Crystal, Symmetry, Case, Theory, Electronic density of states near the Fermi level (within about 0.2 eV) [states/eV per atom]
Mo2CoNi2Si4(11-20) slab, P-3m1, 7.5 Å film, r2SCAN, 0.864